{"compound": "an extra Zn atom in hydrogenated amorphous silicon carbonitride (SiCN:H) with 39% H", "system": "charge 0, mean over cells' lowest sites", "method": "DD-PBE0 on r2SCAN geometries", "remark": "not checked against measurements; the glass is a bond-switching model", "E_sol vs. isolated Zn atom [eV]": -0.41}
{"compound": "Σ21(42̄1)[112̄] STGB in fcc Al", "method": "DFT (r2SCAN)", "remark": "not checked against measurements", "W_sep [J/m²]": 1.66}
{"compound": "W-site Ir in free-standing 2H-WSe₂ single layer", "method": "rev-vdW-DF2", "remark": "such values missed their lab check", "(0/-) charge transition level above the VBM [eV]": 1.14, "(0/-) charge transition level below the CBM [eV]": 0.46, "vacuum-aligned ε(0/-1) [eV]": -4.17, "(-/2-) charge transition level above the VBM [eV]": 2.16, "(-/2-) charge transition level below the CBM [eV]": -0.56, "vacuum-aligned ε(-1/-2) [eV]": -3.15}
{"compound": "NH3 adsorbed on 4H-SiC(000-1), with one H on each top C atom", "system": "coverage 1.02 per nm², intact", "method": "RPA+rSE@PBEsol//r2SCAN+rVV10", "remark": "not checked against measurements", "binding energy to the surface (negative if bound) [eV]": -0.13}
{"compound": "vapor-phase abstraction reaction of PtCl₂(CO)₂ with hydrogen atoms producing PtCl(CO)₂ and HCl", "method": "r2SCAN-D4//ωB97X-D3(BJ)", "remark": "the same calculation in ωB97M-V missed its lab check on transition metals' reaction enthalpies; strong spin-orbit coupling is left out", "enthalpy of reaction at 298 K [kJ/mol]": -102.5}
{"compound": "bare Cu(111) surface relative to amorphous SiO₂ with 4.1 OH nm⁻²", "system": "initial uptake of HfI4 with no inhibitor, precursor at 10 Pa", "method": "transition-state theory on optB88-vdW//r2SCAN+rVV10 (no better than guessing on published processes)", "remark": "r2SCAN+rVV10 missed its lab check on sticking probabilities; first steps on ideal surfaces, not a film's selectivity; one patch of a glass that a learned potential made; the reference surface relaxed to a lower form; the slab has a lower form; this approach missed its lab check on selectivity; uptake on Cu(111) may be too high", "log10 of the ratio of the uptake rate on Cu(111) to that on SiO₂ at 150 °C": 0.0, "log10 of the ratio of the uptake rate on Cu(111) to that on SiO₂ at 250 °C": 0.0, "log10 of the ratio of the uptake rate on Cu(111) to that on SiO₂ at 350 °C": -0.8}
{"compound": "rearranged form of bare monoclinic HfO2(001), after replacing 11.4 O per nm² by S", "system": "reaction O(surface) + H2S(g) → S(surface) + H2O(g), 1.05 nm² cell", "method": "rev-vdW-DF2//r2SCAN+rVV10", "remark": "not checked against measurements; a rebuilt layer, which a real surface needn't reach", "cumulative average reaction energy up to this coverage, starting from zero [eV]": 0.37, "average reaction energy from 8.5 per nm² to this coverage [eV]": 0.75}
{"compound": "gaseous Mn", "system": "name: manganese atom", "method": "ωB97M-V//ωB97X-D3(BJ)", "remark": "not checked against measurements", "first adiabatic ionization energy [eV]": 7.56}